First-principles data

ordered Sn$_{0.125}$Ge$_{0.25}$Si$_{0.625}$ (P-42m, #111)
functional: GFN1-xTB (tight binding)
average volume per atom: 23.6 Å3/atom

InAl$_{3}$As$_{2}$Sb$_{2}$ (R3m, #160)
functional: HSE06
remark: without LO-TO splitting
top zone-centre optical mode: 365 cm^-1

Mg$_{2}$KGaS$_{4}$ (I-42m, #121)
functional: r2SCAN
calculated band gap: 3.35 eV

Zn$_{3}$AsI$_{3}$ (Pm, #6)
functional: PBEsol+U
calculated minimum direct energy gap: 1.499 eV

Ag$_{2}$CdPbS$_{2}$Se$_{2}$ (Fmm2, #42), under +2.4% shear between [100] and [010]
functional: r2SCAN
nearest-neighbor distance averaged over all atoms: 2.563 Å
distance from lead to the closest atom in its first coordination shell: 2.572 Å
distance from lead to the furthest atom in its first coordination sphere: 2.661 Å

Li$_{2}$Ga (Cmcm, #63), +2% [010] uniaxial strain
functional: LDA (VWN)
density of states within about 0.2 eV of the Fermi energy: 0.241 states/eV per atom

AgK4RbO2Te (No. 123)
functional: AM05
average volume per atom: 31.0 Å3/atom

HRhS$_{2}$ (Pmn2$_{1}$, #31)
functional: r2SCAN+D3(BJ)
average volume per atom: 15.6 Å3/atom

Pt$_{3}$Au$_{2}$ (P-3m1, #164), under biaxial strain of +3% in the (11-20) plane, other dimensions fixed
functional: LDA
calculated band gap: 0.00 eV

Na$_{2}$TeO$_{4}$ (I4/mmm, #139)
functional: r2SCAN
remark: doubtful: two programs disagree under PBEsol
calculated band gap: 1.93 eV

Cs2Au6Se3S (Cm)
functional: optPBE-vdW
ΔE$_{f}$: -0.51 eV atom⁻¹

Rh$_{3}$Cu (P4/mmm, #123)
functional: LDA
remark: doubtful
mean magnitude of the group velocity on the Fermi surface: 3.771 10⁵ m/s

ScHfIrCu (F-43m, #216)
functional: PBEsol
ρ(300 K): 36.3 μΩ-cm

Lu$_{2}$Mn$_{3}$NiSn$_{4}$ (C222, #21), same cell size and shape as Lu$_{2}$Mn$_{3}$NiGe$_{4}$
functional: PBEsol
remark: without LO-TO splitting
top zone-centre optical mode: 393 cm^-1

Cd$_{2}$HgS$_{3}$ (P3m1, #156)
functional: vdW-DF3-opt1
average volume per atom: 25.2 Å3/atom

AgCu$_{5}$ (P4/mmm, #123)
functional: PET-MAD-S 1.6 (machine-learned potential)
remark: without LO-TO splitting
top zone-centre optical mode: 236 cm^-1

AlInO2 (I4mm)
functional: OFR2
energy relative to the composition-weighted average of InO and AlO in their I4/mmm forms: -29.31 meV per atom

CuHg$_{2}$AlS$_{4}$ (I-4, #82)
functional: r2SCAN
remark: without LO-TO splitting
top zone-centre optical mode: 431 cm^-1

CaAgAl$_{4}$ (F-43m, #216)
functional: r2SCAN
ρ: 3.611 g/cm3
nearest-neighbor distance averaged over all atoms: 2.899 Å
unit cell dimension a: 7.779 Å
mean distance between the silver site and the 16 closest atoms: 3.262 Å

AgCo$_{2}$BO$_{4}$ (I-42m, #121)
functional: rVV10
remark: not the ground state; doubtful
m$_{e}$*: 0.32 m_e

beta-oxalic acid (C$_{2}$H$_{2}$O$_{4}$), pressurized to 1 GPa
functional: r2SCAN+D3(BJ)
wavenumber of the lowest-lying optical phonon at the Brillouin zone centre (negative if imaginary): 88.78 cm^-1

KPdO$_{6}$Br (P312, #149)
functional: LDA
remark: doubtful
m$_{e}$*: 2.20 m_e

Sr2Mo4Si3GeC2 (I4mm)
functional: MACE-MPA-0 (machine-learned potential)
Voigt–Reuss–Hill shear modulus: 66.30 GPa
Young's modulus (Voigt–Reuss–Hill average): 170.7 GPa
highest zone-center phonon frequency of the computed cell: 573.9 cm^-1
energy relative to the composition-weighted average of SrMo$_{2}$Si$_{2}$C and SrMo$_{2}$Ge$_{2}$C in their P4/mmm forms: -3.514 meV per atom
ν$_{H}$: 0.288
longitudinal wave speed c$_{L}$ in a polycrystal: 6.065 km s⁻¹

NbPdAl (I4mm), on the lattice of NbPdGa
functional: rMGGAC
density of states within about 0.2 eV of the Fermi energy: 0.344 states/eV per atom
mean magnitude of the group velocity on the Fermi surface: 5.185 10⁵ m/s